{"formula": "YPt4Au8", "sg": "I4/mmm", "xc": "r2SCAN meta-GGA", "Im ε_inter at ħω = 0.5 eV": 72, "Im ε_inter at ħω = 0.75 eV": 58, "Im ε_inter at ħω = 1 eV": 36, "Im ε_inter at ħω = 1.25 eV": 26, "Im ε_inter at ħω = 1.5 eV": 20, "Im ε_inter at ħω = 2 eV": 19}
{"formula": "Ce2CmO6", "sg": "P-3m1", "xc": "r2SCAN meta-GGA", "Im ε_inter at ħω = 3 eV": 7.0, "Im ε_inter at ħω = 5 eV": 3.4}
{"formula": "Ru2CrGa", "sg": "Fm-3m", "xc": "r2SCAN meta-GGA", "Im ε_inter at ħω = 0.5 eV": 35, "Im ε_inter at ħω = 0.75 eV": 18, "Im ε_inter at ħω = 1 eV": 15, "Im ε_inter at ħω = 1.25 eV": 26, "Im ε_inter at ħω = 1.5 eV": 36, "Im ε_inter at ħω = 2 eV": 36}
{"formula": "LaNiRhGaSb", "sg": "P4/nmm", "xc": "r2SCAN meta-GGA", "Im ε_inter at ħω = 3 eV": 11, "Im ε_inter at ħω = 5 eV": 8.4}